With PBEsol+D3(BJ), we obtain for Bi substituting for Se (site 1 of 2) in Cu3PS2Se2 (space group Pmn21) (1 in 8) (remark: doubtful: it includes the strain energy of another functional's geometry) a substitution energy E_sub of 1.69 eV.

With DFT (LDA), we obtain for a (110)-oriented surface of Bi2SnZn (space group I-42d, tetragonal) (film thickness 4.6 Å) (remark: doubtful: it includes the strain energy of another functional's geometry) a specific surface energy of 0.44 J/m2.

With PBEsol+DMFT, we obtain for the (100) surface of MnAl (space group Pmma) (21.3 Å film) a largest long-lived d-shell local moment in the paramagnetic state of 2.835 μ_B and a largest instantaneous d-shell magnetic moment of 3.163 μ_B.

With DFT (PBEsol), we obtain for a silver-for-zinc substitution (Ag_Zn) in CaO2Zn (space group P3121, trigonal) (on 1 of 9 sublattice sites) a total magnetization of the cell of 1 μ_B and a largest on-site spin moment of 0.246 μ_B.

With MACE-MPA-0 (machine-learned potential), we obtain for Nb2Ni (space group P4/nmm, tetragonal) an arithmetic mean of the Voigt and Reuss shear moduli of 65.45 GPa, an E_Hill of 175.8 GPa, a c11 of 258.9 GPa, a c12 of 155.5 GPa, a c13 of 133.0 GPa and a c33 of 326.7 GPa.

Calculations on a (0001) slab of CuPt2 (~13 Å thick) with DFT (PBEsol) yield an a-axis lattice constant of 2.697 Å, a mean nearest-neighbour (NN) spacing of 2.616 Å and a vertical distance between the top and bottom atoms of 10.85 Å.

With PET-MAD-S 1.6 (machine-learned potential), we obtain for In2Pd3Zn (space group P4/mmm, tetragonal) an average volume per atom of 16.3 A^3/atom.

With DFT (PBEsol), we obtain for a neutral Se vacancy (site 3 of 3) in a sheet of Hf2Pt2S3Se5 (36-atom cell, from the pure elements) a formation energy of 1.48 eV.

With r²SCAN-L, we obtain for a tin-for-silicon substitution (Sn_Si) in Al3PdSc3Si2 (space group P31m, trigonal) (on 1 of 6 sublattice sites) a substitution energy E_sub of 0.86 eV.

Calculations on AsCNb3 (space group Cmcm, orthorhombic) with DFT (PBEsol) yield an electronic density of states near the Fermi level (within about 0.4 eV) of 0.567 states/eV per atom.

With DFT (r2SCAN), we obtain for a (100)-oriented surface of Ag2MgSiTe4 (space group I-42m, tetragonal) (film thickness 6.3 Å) (remark: doubtful: the cells may differ in a second way, such as a distortion that only some of them made, so their differences needn't come from the stated change) an electron affinity of 3.51 eV.

With SevenNet-l3i5+D3(BJ) (machine-learned potential), we obtain for Nb2O8Sr3 (space group R-3m, rhombohedral) an average volume per atom of 15.9 A^3/atom.

With DFT (PBEsol), we obtain for the (100) surface of RhGaO4 (space group I41md) (9.5 Å film) a specific surface energy of 1.15 J/m2.

Calculations on Nb2WAlC2 (space group P63mc) with optB88-vdW yield an electronic density of states near the Fermi level (within about 0.4 eV) of 0.405 states/eV per atom.

With HISS, we obtain for a (11-20)-oriented surface of Cu3Ni2Pt (space group P3m1, trigonal) (film thickness 5.2 Å) a theoretical band-gap energy of 0.00 eV.

With rev-vdW-DF2, we obtain for a (110)-oriented surface of CaS3Sn2 (space group I4/mmm, tetragonal) (film thickness 8.6 Å) an electron affinity of 3.45 eV.

With hybrid DFT (HSE06), we obtain for O11SrTa4 (space group P6322, hexagonal) a theoretical largest spacing between adjacent energy levels near the Fermi level of 5.067 eV and a theoretical occupied-unoccupied gap of 5.067 eV.

With PET-OMAD-S (machine-learned potential), we obtain for a neutral Pt vacancy (5-fold site) in CaPt2ZnSi (space group P4/nmm) (30-atom cell, from the pure elements) a formation energy of 2.17 eV.

Calculations on a 2D form of Hf2PtSe4Te2 (space group Cm, monoclinic) (2-layer slab) with r²SCAN+D3(BJ) (remark: doubtful) yield an ionization potential (IP) of 5.01 eV.

With r²SCAN+D3(BJ), we obtain for a (10-11)-oriented surface of NTi2 (space group P-31m, trigonal) (film thickness 6.5 Å) a specific surface energy of 2.86 J/m2.

With hybrid DFT (HSE06), we obtain for P2TiW (space group P-3m1, trigonal) a theoretical band-gap energy of 0.00 eV.

Calculations on a (100)-oriented surface of CuHfSi2 (space group P4/nmm, tetragonal) (film thickness 7.3 Å) with PET-OMAD-S (machine-learned potential) yield a specific surface energy of 2.05 J/m2.

With DFT (r2SCAN), we obtain for an arsenic-for-sulfur substitution (As_S) (site 4 of 5) in Cd4Hg3S5Se2 (space group Cm, monoclinic) (on 1 of 15 sublattice sites) a substitution energy E_sub of 1.59 eV.

With DFT (r2SCAN), we obtain for a neutral interstitial hydrogen atom (H_i) in Pt3SnSr2 (space group R-3m, rhombohedral) (supercell size: 24 atoms) an electronic density of states near the Fermi level (within about 0.4 eV) of 0.405 states/eV per atom.